{"compound": "near-interface oxygen vacancy in a-Al2O3/a-InGa3Zn2O8", "system": "1.9 Å into the amorphous Al2O3 from interface 2, at a site bonded to 2 Al", "method": "TASK", "remark": "one site in one model; one charge is only metastable; not converged with the cell's size; a lower structure may be missing; the same calculation in HSE06 missed its lab check", "(+2/+1) charge transition level above the a-InGa3Zn2O8 VBM [eV]": 3.97, "(+2/0) charge transition level above the a-InGa3Zn2O8 VBM [eV]": 3.33}
{"compound": "V_O with added N near the a-HfO2/a-InGa3Zn2O8 interface", "system": "1.0 Å into the amorphous HfO2 from interface 1", "method": "HISS", "remark": "one site in one model; a metastable level in HSE06; the same calculation in HSE06 missed its lab check", "(0/-1) charge transition level above the a-InGa3Zn2O8 VBM [eV]": 2.79}